Calculated properties

r2SCAN with half a core hole run on In-Ga-O in the amorphous phase (In:Ga at. ratio 2:1), O atom (neighbours Ga at 1.87 Å (which has 4 O), Ga at 1.88 Å (4 O), In at 2.15 Å (5 O); 1.97 Å from the defect) at an O vacancy (charge 0; the missing O was bonded to 3 In and 1 Ga; nearest metals In at 1.7 Å, In at 2.0 Å, Ga at 2.2 Å, In at 2.7 Å and Ga at 3.3 Å), 1 eV broadening, energy scale calibrated to ZnO's measured peak (remark: not checked against measurements; a learned potential made the glass; includes a lasting rearrangement of the glass) finished: peak cross-section of the O K-edge absorption (1st of 4 peaks) = 1.35 Mb, peak cross-section of the O K-edge absorption (2nd of 4 peaks) = 1.33 Mb, peak cross-section of the O K-edge absorption (3rd of 4 peaks) = 0.74 Mb, peak cross-section of the O K-edge absorption (4th of 4 peaks) = 0.79 Mb